{"compound": "Ti2MnFe3", "space_group": "P63/mmc", "system": "(21-30) surface", "method": "r²SCAN", "work function Φ [eV]": 3.84}
{"compound": "dimagnesium tricarbide", "space_group": "C2/m, no. 12", "method": "r²SCAN", "ΔEf [eV atom⁻¹]": 0.11, "measured": "Mg2C3 (Pnnm): formation enthalpy = 79.5 kJ/mol (298 K)"}